Computed values

* Cd₄Zn₂Al [I4/mmm, no. 139]: PBEsol density of states within about 0.2 eV of the Fermi energy 0.356 states/eV per atom